Calculated properties

Calculations on Cr on Al's site in YAG (Y3Al5O12) [Ia-3d] (on the 16a site with 6 O neighbours at a mean 1.92 Å) with r2SCAN yield a local moment on the Cr atom (charge +1, in its PAW sphere) of 1.87 μB, a local moment on the Cr atom (charge 0, in its PAW sphere) of 2.64 μB and a local moment on the Cr atom (charge -1, in its PAW sphere) of 3.31 μB.
With r2SCAN, we obtain for chromium substituting for gallium in luzonite-type Ga$_3$AlAs$_4$ (chemically ordered alloy) a local moment on the Cr atom (charge -1, in its PAW sphere) of 3.27 μB and a local moment on the Cr atom (charge -2, in its PAW sphere) of 3.53 μB.